Computed values

Within PBE+D3(BJ), a neutral S vacancy (site 2 of 8) in SnHfNb2S8 (P3m1) (48-atom cell) is found to have a density of states N(E) averaged over approximately EF ± 0.4 eV of 0.424 states/eV per atom.
Within AM05, a neutral N vacancy (V_N) in Ba3N (P-31m) (24 atoms per supercell) is found to have a density of states N(E) averaged over approximately EF ± 0.4 eV of 0.795 states/eV per atom.
A neutral Nb vacancy (V_Nb) in ZrNbN2 (P-6m2) (36 atoms per supercell) was studied in r2SCAN, where its density of states N(E) averaged over approximately EF ± 0.4 eV equals 0.364 states/eV per atom.
Within LDA, Ta3WC4 (Pm-3m) (remark: doubtful) is found to have a density of states N(E) averaged over approximately EF ± 0.4 eV of 0.358 states/eV per atom.
Pb2Si4C5Ge (Cm) was studied in RPBE (remark: doubtful: the cells may differ in a second way, such as a distortion that only some of them made, so their differences needn't come from the stated change), where its density of states N(E) averaged over approximately EF ± 0.4 eV equals 0.202 states/eV per atom.
Within PBEsol, Nb2CuAl (Pmmm) is found to have a density of states N(E) averaged over approximately EF ± 0.4 eV of 0.648 states/eV per atom.
β-BaZn2As2 was studied in r2SCAN, where its density of states N(E) averaged over approximately EF ± 0.4 eV equals 0.031 states/eV per atom.
Within PW91, a neutral Ca vacancy (site 2 of 2) in Ca3LaSi8 (P-4m2) (24-atom cell) is found to have a density of states N(E) averaged over approximately EF ± 0.4 eV of 0.331 states/eV per atom.